Simulation summary

PBEsol gives a neutral Mn-on-Rh antisite in LaMnRhGe2 (I-4m2) (30-atom cell) an average outward movement of the atoms coordinating the defect site of -0.072 Å and a largest displacement magnitude among host-lattice atoms of 0.075 Å.
r2SCAN gives a neutral Al vacancy (next to 8 Al and 4 Ti) in TiMoAl4 (I-4m2) (48-atom cell) an average outward movement of the atoms coordinating the defect site of -0.013 Å.
r2SCAN gives a neutral Zn vacancy in H2ZnSO5 (C2/c) (36-atom cell) an average outward movement of the atoms coordinating the defect site of 0.134 Å and a largest displacement magnitude among host-lattice atoms of 0.414 Å.
r2SCAN gives a neutral Mo vacancy (site 1 of 5) in WMo5Ir4Pt2 (Pmm2) (48-atom cell) an average outward movement of the atoms coordinating the defect site of -0.016 Å and a largest displacement magnitude among host-lattice atoms of 0.059 Å.
r2SCAN predicts that a neutral Ni vacancy in Ta5Ni4P4 (P-1) (26-atom cell) has an average outward movement of the atoms coordinating the defect site of -0.076 Å and a largest displacement magnitude among host-lattice atoms of 0.083 Å.
r2SCAN gives a neutral Mg vacancy (13-fold site) in Mg4Ag2Cu (R-3m) (28-atom cell) an average outward movement of the atoms coordinating the defect site of -0.204 Å and a largest displacement magnitude among host-lattice atoms of 2.243 Å.
PBEsol predicts that a neutral hafnium monovacancy in HfInSe$_2$ (R3m) (28-atom cell) has an average outward movement of the atoms coordinating the defect site of -0.060 Å and a largest displacement magnitude among host-lattice atoms of 0.576 Å.
r2SCAN predicts that a neutral palladium monovacancy (next to 8 Mg and 6 Pd) in Mg$_2$Pd$_3$Sc (P4/mmm) (48-atom cell) has an average outward movement of the atoms coordinating the defect site of 0.004 Å and a largest displacement magnitude among host-lattice atoms of 0.070 Å.
r²SCAN+D3(BJ) predicts that a neutral tellurium monovacancy (site 3 of 3) in Ga$_7$InSe$_5$Te$_3$ (P3m1) (48-atom cell) has an average outward movement of the atoms coordinating the defect site of -0.430 Å and a largest displacement magnitude among host-lattice atoms of 0.452 Å.
r2SCAN gives a neutral tin monovacancy in Sn$_2$SrTe$_3$ (P$\bar{3}$m1) (24-atom cell) an average outward movement of the atoms coordinating the defect site of 0.090 Å and a largest displacement magnitude among host-lattice atoms of 0.197 Å.
r2SCAN gives neutral nickel on the iridium site in IrNiScY (F$\bar{4}$3m) (32-atom cell) an average outward movement of the atoms coordinating the defect site of -0.010 Å and a largest displacement magnitude among host-lattice atoms of 0.043 Å.
r2SCAN predicts that neutral tungsten on the niobium site in Nb$_3$W (R$\bar{3}$m) (32-atom cell) has an average outward movement of the atoms coordinating the defect site of -0.026 Å and a largest displacement magnitude among host-lattice atoms of 0.029 Å.